Calculated properties

When C26H6F10N2 (P-1) is calculated with r2SCAN+rVV10, the nearest neighbours (C–H) is 1.08 Å, the nearest neighbours (C–C) is 1.21 Å, the nearest neighbours (C–F) is 1.33 Å and the nearest neighbours (C–N) is 1.33 Å.
We ran r2SCAN+rVV10 on Bi2GeS4 (R-3m, no. 166) and found that its elastic constant (C11) is 103 GPa, its elastic constant (C12) is 27.4 GPa, its elastic constant (C13) is 21.5 GPa, its elastic constant (C33) is 44.1 GPa, its elastic constant (C44) is 20.4 GPa and its elastic constant (C14) is 9.4 GPa.
We ran r2SCAN+U on K2Fe(SO4)F3 (Pbcn, no. 60) and found that its field gradient Vzz (S) is -3.46 ×10²¹ V/m², its field gradient's asymmetry (S) is 0.96, its quadrupole coupling size (S) is 5.80 MHz and its highest NQR line (S) is 3.32 MHz.
We ran r2SCAN+U shifted to the HSE06 gap on AgFe(SO4)2 (C2/m, no. 12) and found that its refractive index at 589 nm (at 7° from b) is 1.85, its refractive index at 589 nm (at 11° from a) is 1.87 and its refractive index at 589 nm (at 8° from c) is 1.93.